DFT results

[r2SCAN+rVV10] monoclinic P21/c Hf0.5Zr0.5O2 with 3.12% cation-site Sr doping and 1.56% of O sites vacant for charge compensation, +3% biaxial strain relative to the polar phase's (111) plane, lowest-energy orientation for this phase, one Zr16Hf15SrO63 SQS cell (remark: not checked against measurements): minimum pseudocubic lattice parameter = 4.991 Å, intermediate pseudocubic lattice constant = 5.161 Å, maximum pseudocubic lattice parameter = 5.350 Å
[r²SCAN] (Gd, Ta):ZrO2, antipolar orthorhombic Pbca, Gd/(all cations) = 6.25%, Ta/(all cations) = 6.25%, σ = 0, single SQS configuration, Zr28Gd2Ta2O64 (remark: not checked against measurements): minimum pseudocubic lattice parameter = 5.060 Å, intermediate pseudocubic lattice constant = 5.111 Å, maximum pseudocubic lattice parameter = 5.275 Å
[GGA-PBEsol] antipolar Pbca ZrO2 co-doped with 6.25% Al and 6.25% Y on the cation sublattice and charge-compensated by 3.12% vacancies on the O sublattice, σ = 0, single SQS configuration, Zr28Al2Y2O62 (remark: not checked against measurements): minimum pseudocubic lattice parameter = 5.045 Å, intermediate pseudocubic lattice constant = 5.074 Å, maximum pseudocubic lattice parameter = 5.211 Å
[GGA-PBEsol] P21/c Hf0.5Zr0.5O2 with 6.25% of the cations replaced by Ce, +3% biaxial strain relative to the polar phase's (111) plane, lowest-energy orientation for this phase, one Hf15Zr15Ce2O64 SQS cell (remark: not checked against measurements): minimum pseudocubic lattice parameter = 4.998 Å, intermediate pseudocubic lattice constant = 5.156 Å, maximum pseudocubic lattice parameter = 5.361 Å
[LDA] tetragonal (P42/nmc) Hf0.5Zr0.5O2 doped with Y on 6.25% of the cation sites, with compensating vacancies on 1.56% and uncompensated vacancies on 1.56% of the O sites, σ = 0, single SQS configuration, Hf15Zr15Y2O62 (remark: not checked against measurements): minimum pseudocubic lattice parameter = 5.032 Å, intermediate pseudocubic lattice constant = 5.038 Å, maximum pseudocubic lattice parameter = 5.087 Å
[r2SCAN+rVV10] HfO2, tetragonal, S.G. P42/nmc, 6.25% of cation sites occupied by Ti, -2% biaxial strain relative to the polar phase's (111) plane, lowest-energy orientation for this phase, one Hf30Ti2O64 SQS cell (remark: not checked against measurements; the tetragonal cell is distorted, and is tetragonal only on average): minimum pseudocubic lattice parameter = 5.080 Å, intermediate pseudocubic lattice constant = 5.086 Å, maximum pseudocubic lattice parameter = 5.248 Å
[GGA-PBEsol] charge-compensated Y-doped tetragonal ZrO2 (P42/nmc) with Y on 6.25% of cation sites and vacancies on 1.56% of O sites, -2% biaxial strain relative to the polar phase's (001) plane, lowest-energy orientation for this phase, one Zr30Y2O63 SQS cell (remark: not checked against measurements): minimum pseudocubic lattice parameter = 4.964 Å, intermediate pseudocubic lattice constant = 5.124 Å, maximum pseudocubic lattice parameter = 5.160 Å
[GGA-PBEsol] tetragonal (P42/nmc) ZrO2 with Lu on 6.25% of the cation sites and compensating vacancies on 1.56% of the O sites, stress-free, one quasi-random Zr30Lu2O63 cell (remark: not checked against measurements): minimum pseudocubic lattice parameter = 5.079 Å, intermediate pseudocubic lattice constant = 5.083 Å, maximum pseudocubic lattice parameter = 5.156 Å
[LDA] monoclinic P21/c Hf0.5Zr0.5O2 with 12.5% cation-site Sc doping and 3.12% of O sites vacant for charge compensation, σ = 0, single SQS configuration, Hf14Zr14Sc4O62 (remark: not checked against measurements): minimum pseudocubic lattice parameter = 5.084 Å, intermediate pseudocubic lattice constant = 5.137 Å, maximum pseudocubic lattice parameter = 5.226 Å
[LDA] (Ga, Ta):HfO2, antipolar orthorhombic Pbca, Ga/(all cations) = 12.5%, Ta/(all cations) = 12.5%, σ = 0, single SQS configuration, Hf24Ga4Ta4O64 (remark: not checked against measurements): minimum pseudocubic lattice parameter = 4.905 Å, intermediate pseudocubic lattice constant = 4.965 Å, maximum pseudocubic lattice parameter = 5.128 Å
[r²SCAN] (Y, Ta):Hf0.5Zr0.5O2, antipolar orthorhombic Pbca, Y/(all cations) = 3.12%, Ta/(all cations) = 3.12%, σ = 0, single SQS configuration, Hf15Zr15YTaO64 (remark: not checked against measurements): minimum pseudocubic lattice parameter = 5.031 Å, intermediate pseudocubic lattice constant = 5.085 Å, maximum pseudocubic lattice parameter = 5.251 Å
[LDA] polar orthorhombic (Pca21) ZrO2 with Ge on 6.25% of the cation sites, +1% biaxial strain relative to the polar phase's (001) plane, lowest-energy orientation for this phase, one Zr30Ge2O64 SQS cell (remark: not checked against measurements): minimum pseudocubic lattice parameter = 4.968 Å, intermediate pseudocubic lattice constant = 5.048 Å, maximum pseudocubic lattice parameter = 5.280 Å
[LDA] P21/c monoclinic ZrO2 with cation-site Sc (12.5%) and anion-site F (6.25%), σ = 0, single SQS configuration, Zr28Sc4O60F4 (remark: not checked against measurements): minimum pseudocubic lattice parameter = 5.094 Å, intermediate pseudocubic lattice constant = 5.156 Å, maximum pseudocubic lattice parameter = 5.253 Å
[GGA-PBEsol] P42/nmc HfO2 containing 3.12 cation% Si and non-compensating O vacancies on 3.12% of the O sublattice, σ = 0, single SQS configuration, Hf31SiO62 (remark: not checked against measurements): minimum pseudocubic lattice parameter = 5.033 Å, intermediate pseudocubic lattice constant = 5.035 Å, maximum pseudocubic lattice parameter = 5.139 Å
[r2SCAN+rVV10] monoclinic P21/c ZrO2 with 6.25% cation-site Ba doping and 3.12% of O sites vacant for charge compensation, -2% biaxial strain relative to the polar phase's (111) plane, lowest-energy orientation for this phase, one Zr30Ba2O62 SQS cell (remark: not checked against measurements): minimum pseudocubic lattice parameter = 5.123 Å, intermediate pseudocubic lattice constant = 5.172 Å, maximum pseudocubic lattice parameter = 5.330 Å
[LDA] antipolar orthorhombic (Pbca) ZrO2 with Sr on 6.25% of the cation sites and compensating vacancies on 3.12% of the O sites, with the dopants filling adjacent cation planes in turn, normal to the polar phase's b axis, no external stress, supercell composition Zr30Sr2O62 (remark: not checked against measurements): minimum pseudocubic lattice parameter = 4.999 Å, intermediate pseudocubic lattice constant = 5.085 Å, maximum pseudocubic lattice parameter = 5.229 Å
[r²SCAN] tetragonal (P42/nmc) ZrO2 with Gd on 12.5% of the cation sites and F on 6.25% of the anion sites, stress-free, one quasi-random Zr28Gd4O60F4 cell (remark: not checked against measurements; the tetragonal cell is distorted, and is tetragonal only on average): minimum pseudocubic lattice parameter = 5.152 Å, intermediate pseudocubic lattice constant = 5.152 Å, maximum pseudocubic lattice parameter = 5.261 Å
[GGA-PBEsol] monoclinic Hf0.5Zr0.5O2, space group P21/c, +1% biaxial strain relative to the polar phase's (111) plane, lowest-energy orientation for this phase, one Hf16Zr16O64 SQS cell (remark: not checked against measurements): minimum pseudocubic lattice parameter = 4.921 Å, intermediate pseudocubic lattice constant = 5.076 Å, maximum pseudocubic lattice parameter = 5.296 Å
[GGA-PBEsol] charge-compensated Gd-doped tetragonal ZrO2 (P42/nmc) with Gd on 12.5% of cation sites and vacancies on 3.12% of O sites, 0% biaxial strain relative to the polar phase's (111) plane, lowest-energy orientation for this phase, one Zr28Gd4O62 SQS cell (remark: not checked against measurements; the tetragonal cell is distorted, and is tetragonal only on average): minimum pseudocubic lattice parameter = 5.144 Å, intermediate pseudocubic lattice constant = 5.148 Å, maximum pseudocubic lattice parameter = 5.151 Å
[LDA] monoclinic P21/c HfO2 with 6.25% cation-site In doping and 1.56% of O sites vacant for charge compensation, 0% biaxial strain relative to the polar phase's (001) plane, lowest-energy orientation for this phase, one Hf30In2O63 SQS cell (remark: not checked against measurements): minimum pseudocubic lattice parameter = 4.987 Å, intermediate pseudocubic lattice constant = 5.184 Å, maximum pseudocubic lattice parameter = 5.224 Å
[r2SCAN+rVV10] Sr:ZrO2 in the antipolar Pbca phase, 3.12 cation% Sr, with compensating V_O on 1.56% of O sites, -2% biaxial strain relative to the polar phase's (001) plane, lowest-energy orientation for this phase, one Zr31SrO63 SQS cell (remark: not checked against measurements): minimum pseudocubic lattice parameter = 4.965 Å, intermediate pseudocubic lattice constant = 5.176 Å, maximum pseudocubic lattice parameter = 5.283 Å
[GGA-PBEsol] charge-compensated Sc-doped tetragonal ZrO2 (P42/nmc) with Sc on 6.25% of cation sites and vacancies on 1.56% of O sites, σ = 0, single SQS configuration, Zr30Sc2O63 (remark: not checked against measurements): minimum pseudocubic lattice parameter = 5.066 Å, intermediate pseudocubic lattice constant = 5.067 Å, maximum pseudocubic lattice parameter = 5.154 Å
[r2SCAN+rVV10] HfO2, tetragonal, S.G. P42/nmc, 12.5% of cation sites occupied by Ce, 0% biaxial strain relative to the polar phase's (111) plane, lowest-energy orientation for this phase, one Hf28Ce4O64 SQS cell (remark: not checked against measurements; the tetragonal cell is distorted, and is tetragonal only on average): minimum pseudocubic lattice parameter = 5.116 Å, intermediate pseudocubic lattice constant = 5.129 Å, maximum pseudocubic lattice parameter = 5.186 Å
[GGA-PBEsol] (Ca, Ta):ZrO2, antipolar orthorhombic Pbca, Ca/(all cations) = 3.12%, Ta/(all cations) = 6.25%, σ = 0, single SQS configuration, Zr29Ta2CaO64 (remark: not checked against measurements): minimum pseudocubic lattice parameter = 5.019 Å, intermediate pseudocubic lattice constant = 5.072 Å, maximum pseudocubic lattice parameter = 5.245 Å
[GGA-PBEsol] tetragonal (P42/nmc) ZrO2 with Al on 6.25% of the cation sites and Ta on 6.25% of the cation sites, clamped to the polar phase's (001) plane at -2% biaxial strain, in its own lowest orientation, one quasi-random Zr28Al2Ta2O64 cell (remark: not checked against measurements; the tetragonal cell is distorted, and is tetragonal only on average): minimum pseudocubic lattice parameter = 4.912 Å, intermediate pseudocubic lattice constant = 5.107 Å, maximum pseudocubic lattice parameter = 5.152 Å
[GGA-PBEsol] Fe-doped orthorhombic Pbcn HfO2 with 12.5% of cation sites doped and charge-compensating O vacancies on 3.12% of O sites, σ = 0, single SQS configuration, Hf28Fe4O62 (remark: not checked against measurements): minimum pseudocubic lattice parameter = 4.915 Å, intermediate pseudocubic lattice constant = 5.165 Å, maximum pseudocubic lattice parameter = 5.608 Å
[LDA] tetragonal (P42/nmc) ZrO2 with Te on 12.5% of the cation sites, stress-free, one quasi-random Zr28Te4O64 cell (remark: not checked against measurements): minimum pseudocubic lattice parameter = 5.072 Å, intermediate pseudocubic lattice constant = 5.090 Å, maximum pseudocubic lattice parameter = 5.150 Å
[GGA-PBEsol] tetragonal ZrO2 (P42/nmc), coherent with the (111) plane of the polar phase at +1% biaxial strain, in its own most stable orientation (remark: not checked against measurements): minimum pseudocubic lattice parameter = 5.084 Å, intermediate pseudocubic lattice constant = 5.085 Å, maximum pseudocubic lattice parameter = 5.209 Å
[GGA-PBEsol] O-deficient t-Hf0.25Zr0.75O2 (P42/nmc) with 3.12% of O sites vacant and uncompensated, σ = 0, single SQS configuration, Zr24Hf8O62 (remark: not checked against measurements): minimum pseudocubic lattice parameter = 5.058 Å, intermediate pseudocubic lattice constant = 5.058 Å, maximum pseudocubic lattice parameter = 5.164 Å
[r2SCAN+rVV10] tetragonal Hf0.5Zr0.5O2 (P42/nmc) whose cation sites are 6.25% Gd and 3.12% Ge and whose O sites are 1.56% vacant for charge compensation, σ = 0, single SQS configuration, Zr15Hf14Gd2GeO63 (remark: not checked against measurements): minimum pseudocubic lattice parameter = 5.089 Å, intermediate pseudocubic lattice constant = 5.090 Å, maximum pseudocubic lattice parameter = 5.165 Å
[GGA-PBEsol] polar o-ZrO2 with 3.12% of the cations replaced by Mg and 1.56% of the O sites left vacant as compensation, -1% biaxial strain relative to the polar phase's (111) plane, lowest-energy orientation for this phase, one Zr31MgO63 SQS cell (remark: not checked against measurements): minimum pseudocubic lattice parameter = 5.038 Å, intermediate pseudocubic lattice constant = 5.064 Å, maximum pseudocubic lattice parameter = 5.227 Å
[LDA] charge-compensated Al-doped tetragonal HfO2 (P42/nmc) with Al on 6.25% of cation sites and vacancies on 1.56% of O sites, -1% biaxial strain relative to the polar phase's (001) plane, lowest-energy orientation for this phase, one Hf30Al2O63 SQS cell (remark: not checked against measurements; the tetragonal cell is distorted, and is tetragonal only on average): minimum pseudocubic lattice parameter = 4.909 Å, intermediate pseudocubic lattice constant = 5.039 Å, maximum pseudocubic lattice parameter = 5.115 Å